Simulation summary

We ran r²SCAN+rVV10 on a top Ga atom (originally bonded to 3 N and 2 Cl) carrying 2 OH (the surface has 2 Cl fewer) on GaN(0001) at θ(Cl) = 0.75 ML with respect to top-layer Ga (A = 1.05 nm² per surface cell) (remark: the polar slab has an unscreened field) and found that its Bader charge q of the gallium atom is 1.78 e, its total Bader charge on the ligands is -1.31 e, its Δz of the Ga atom (positive outward) is -0.08 Å, its smallest bond length linking the gallium atom to the surface is 1.94 Å and its number of surface bonds retained by the Ga atom is 3.